formula & space group & method & bulk modulus K [GPa] \\
\hline
Y2ZnAl & P4/mmm & GGA-PBEsol & 68 \\
MgLaPd2Zn & I-4m2 & PET-OMat-S (machine-learned potential) & 74 \\
SrScCuTe3 & Cmcm & PET-OMAD-S (machine-learned potential) & 42 \\
Hf6ZrTiN2 & Fm-3m & SevenNet-0 (machine-learned potential) & 185 \\